Computed values

r2SCAN + spin-orbit coupling + Boltzmann transport with a constant mean free path gives intermetallic Mg2Rh (space group I4/mmm, No. 139) (r2SCAN structure) (remark: not checked against measurements) a [ρ(B) − ρ(0)]/ρ(0) (orbital, B ⊥ J, mean of three axes, Bλ = 100 T nm) of 0.46 %, a [ρ(B) − ρ(0)]/ρ(0) (orbital, B ⊥ J, mean of three axes, Bλ = 1000 T nm) of 17 %, an ordinary (orbital) longitudinal magnetoresistance averaged over three axes at a field–mean-free-path product of 100 T nm of 0.18 % and an ordinary (orbital) longitudinal magnetoresistance averaged over three axes at a field–mean-free-path product of 1000 T nm of 8.9 %.
HSE06 + Boltzmann transport with a constant mean free path predicts that B33 ZrAl (r2SCAN structure, axes a < c < b) (remark: not checked against measurements) has a [ρ(B) − ρ(0)]/ρ(0) (orbital, B ⊥ J, mean of three axes, Bλ = 100 T nm) of 0.67 %, a [ρ(B) − ρ(0)]/ρ(0) (orbital, B ⊥ J, mean of three axes, Bλ = 1000 T nm) of 25 %, an ordinary (orbital) longitudinal magnetoresistance averaged over three axes at a field–mean-free-path product of 100 T nm of 0.37 % and an ordinary (orbital) longitudinal magnetoresistance averaged over three axes at a field–mean-free-path product of 1000 T nm of 11 %.